r2SCAN run on SrCu2ZnGa (Imm2, No. 44) finished: magnitude of CQ(Zn) = 8.20 MHz, highest-frequency Zn NQR line = 2.45 MHz, EFG Vzz (Ga) = -2.24 ×10²¹ V/m², asymmetry parameter of the electric field gradient at Ga = 0.76, magnitude of CQ(Ga) = 9.28 MHz, highest-frequency Ga NQR line = 5.06 MHz
r2SCAN run on Cs2WO4 (cesium tungstate) (C2/m, No. 12) finished: formation enthalpy = -2.38 eV per atom
r²SCAN+U run on Na3LiNiSeO6 (C2, No. 5) finished: formation enthalpy = -1.56 eV per atom
HSE06 run on CdAlBiTe (R3m) finished: calculated direct gap Eg^dir = 0.65 eV, calculated band gap with SOC = 0.09 eV, calculated direct gap Eg,dir with spin-orbit coupling included = 0.09 eV
r2SCAN run on Sc3Zr (Imm2) finished: mean Sc Bader volume = 17.3 Å³, mean Zr Bader volume = 45.2 Å³
r2SCAN run on ScRu2Ge2 (I4/mmm, No. 139) finished: mean ε2 over 800–2500 nm (interband only, no Drude term) = 22
HSE06 run on C16H12CoO6 (P21/c, No. 14) finished: calculated direct gap Eg^dir = 3.26 eV
r2SCAN run on InZrF5 (P21/c, No. 14) finished: valence-band separation Ev1 − Ev2 = 0.00 eV
r2SCAN run on Ca3Ta3VN8 (R-3m, No. 166) finished: Ta 5d electron count per atom (filled states) = 2.7, barycentre of the filled part of the Ta 5d band referenced to the Fermi energy = -5.00 eV, V 3d electron count per atom (filled states) = 3.3, barycentre of the filled part of the V 3d band referenced to the Fermi energy = -3.13 eV, N 2p electron count per atom (filled states) = 4.3, barycentre of the filled part of the N 2p band referenced to the Fermi energy = -4.09 eV
r²SCAN+rVV10 run on NaScIn2I6 (R3, No. 146) finished: average volume per atom = 39.0 Å^3/atom
r2SCAN run on Cs2AgHgF6 (I4/mmm, No. 139) finished: F 2p electron count per atom (filled states) = 5.7, barycentre of the filled part of the F 2p band referenced to the valence band edge Ev = -3.10 eV
r²SCAN+rVV10 run on Gd3Au3Sb4 (I-43d, No. 220) finished: average Gd Bader charge = 1.67 e, average Au Bader charge = -1.13 e, average Sb Bader charge = -0.41 e
r2SCAN run on SrLaSn6 (P4/mmm, No. 123) finished: La–Sn nearest-neighbor distance = 3.40 Å, Sn–Sn nearest-neighbor distance = 3.40 Å, Sr–Sn nearest-neighbor distance = 3.40 Å
r2SCAN run on ScPdAl3 (Pnma, No. 62) finished: magnitude of CQ(Pd) = 46.3 MHz, highest-frequency Pd NQR line = 13.9 MHz
r²SCAN+U run on AgNiPdF6 (P42nm, No. 102) finished: average Ag Bader charge = 1.18 e, average Ni Bader charge = 1.52 e, average Pd Bader charge = 1.42 e, average F Bader charge = -0.69 e
r2SCAN run on MnHfN2 (I41/amd, No. 141) finished: calculated band gap = 0.00 eV